GaPrLi$_2$S$_4$ (I$\bar{4}$2m)
functional: r²SCAN
density: 3.71 g cm⁻³
energy above the lowest-energy combination of other phases: 33 meV atom⁻¹

RaSnF6 (R-3)
functional: r²SCAN
density: 6.16 g cm⁻³
energy above the lowest-energy combination of other phases: -126 meV atom⁻¹
cohesive energy per atom: 4.60 eV/atom